| Compound | Symmetry | Case | Theory | Remark | Result |
|---|---|---|---|---|---|
| Mo(110) bearing 0.5 ML O at threefold hollow sites in a (2×1) arrangement | - | band of the bend of SH bonded to three Mo (the higher in wavenumber of 2 such; one mode per cell) at the reacting site after the step H2S → SH* + H* (H2S dissociates at a bond to H), simulation cell of 1.1 nm² | rev-vdW-DF2 | such values missed their lab check in r2SCAN+rVV10; the product may have lower forms | vibrational frequency in the harmonic approximation 569 cm⁻¹ |
| hydroxyl-terminated wurtzite ZnO(0001) with bridging OH at a surface density of 5.6 nm⁻² | - | C atom (in C2H5OZn; bonded to 3 H and C) of the adsorbed product of the step O-ZnEt* + H2O2 → O-Zn(OEt)* + H2O (earlier: ZnEt2 binds at O-H and loses Et as C2H6), adsorbed at a surface density of 0.92 × 10¹⁴ per cm² | r2SCAN on r2SCAN+rVV10 geometries | the slab has an unscreened polarization field; the product may have lower forms | Q_Bader of C (ground state) 0.02 e; Bader charge of C with the core hole (hole charge included) -1.10 e; screening electrons gained by the adsorbate with the core hole (Bader count, which overstates charge transfer) 0.17 |
| InGaZnO4 (R3m) with Zr on 4% of the In sites (4.9×10²⁰ cm⁻³) | - | crystal with Ga and Zn in separate layers, periodic array of neutral dopants, at the undoped r2SCAN lattice, no spin-orbit coupling | r²SCAN | not checked against measurements | electron–dopant coupling strength (RMS matrix element × cell volume, Δk = 0.50 Å⁻¹, 0.80 eV from the CB edge) 28 eV Å³ |
| TiB2 | P6/mmm | Ir migration by the vacancy mechanism, on Ti's site, paired with a vacancy of Ti, rich limits set by the pure elements or spontaneous vacancies, ignoring other compounds | PBEsol on r2SCAN geometries | the same calculation in r2SCAN missed its lab check; may not be converged with the cell's size; diffusion in real samples may be far faster | diffusion activation energy at the equilibrium vacancy concentration under Ti-rich conditions 10.45 eV; diffusion activation energy at the equilibrium vacancy concentration under B-rich conditions 7.06 eV |
| α-aluminium oxide | - | H_{i}-Ca_{Al}, charge -1, spin 1/2, about C1 symmetry, nucleus: O with 4 Al at 1.86 to 1.98 Å and 1 H at 2.06 Å, 2.06 Å from the atom with the most spin, the lower in isotropic coupling's size of 2 such | HSE06 | this charge is never the stable one | net p-electron spin within the atom's projector augmented-wave sphere 0.039 electrons |
| AlAs(110) slab, otherwise clean | - | reaction CH3* + H* → CH4(g) (recombinative desorption) at two bonded surface atoms (Al-CH3 and As-H), simulation cell of area 1.36 nm² | rev-vdW-DF2//r2SCAN+rVV10 | not checked against measurements | ΔE_rxn (to separated products) -0.02 eV; reaction energy to the adsorbed products, before desorption -0.18 eV; gaseous product desorption energy 0.16 eV |
| metathesis reaction Ti(CH3)Cl3 + SiH(CH3)3 → TiHCl3 + Si(CH3)4 in the gas phase | - | - | PBE0-D3(BJ)//ωB97X-D3(BJ) | not checked against measurements | enthalpic barrier at 298 K from infinitely separated reactants along the singlet reaction path 103.5 kJ mol⁻¹ |
| wurtzite indium(III) nitride | - | vanadium-for-In substitution, q = +2, defect density 1×10²⁰ cm⁻³, without phonon-carrier scattering, orientational average | r2SCAN + T-matrix and Boltzmann transport | this method missed its lab check on dopants that give free carriers; the change in the bonds probably reaches beyond the atoms calculated | lattice thermal conductivity at 300 K with defect scattering from the mass difference only 78.6 W/(m K) |
| a-Si:H with 10 at.% H (H12Si108 model) | - | reaction Si-H + H2S → Si-SH + H2 of one molecule with one Si-H bond, at one 1.49 Å bond picked as typical, with the attacked Si bonded to 1 H and 3 Si, and the leaving H to 1 Si, at the transition state | r2SCAN+rVV10 | a learned potential made the glass; other bonds change too | net Bader charge of the silicon atom under attack -0.15 e; q_Bader(leaving H) -0.22 e; Bader charge of the molecule-derived S -0.55 e; atoms-in-molecules (AIM) net charge of the transferred hydrogen 0.10 e |
| second intermediate of the Si(OSiH3)2(OH)–OH cluster (modelling SiO2) during hydrolytic cleavage of its Si–O bond in water | - | 3 further explicit waters, in pure water, associative path; at this point: adduct | ωB97M-V/SMD//B3LYP-D4 | - | Wiberg bond index of the Si–O bond to the leaving group 0.66; net atomic charge of the silicon centre from intrinsic atomic orbitals 1.86 e; q_IAO(leaving O) -0.87 e |
| a regular Si-Si bond with added N near the interface of Si4O5N2 on Si(001) | - | 1.0 Å into the Si from interface 1 | HSE06 | one site in one model; shallow levels aren't counted | stable charge state q for EF = EV (Si) 0.00 e; stable charge state with the Fermi level at the conduction band minimum of Si -1 e |
| clean Al(111) | - | band of the bend of CH bonded to two C and Ru (mixed with the bend of CH bonded to two C; the 3rd highest in wavenumber of 6 such; 3 modes per cell) at the reacting site after the step RuCp2 → Ru(C5H5)* + C5H5*, simulation cell of 1.1 nm² | r2SCAN+rVV10 | not checked against measurements; the product may have lower forms | IIR per cell (E ⊥ surface) 0.2 km/mol |